{"formula": "CH3O on Rh(111) in the presence of preadsorbed acac (1.3 ligands/nm²)", "case": "1.57 nm² cell, acac: acetylacetonate", "xc": "rev-vdW-DF2", "net adsorbate charge (Bader partitioning of the electron density) [e]": -0.42, "work function shift upon adsorption [eV]": -0.21, "harmonic ν_max of the adsorbate [cm^-1]": 3008}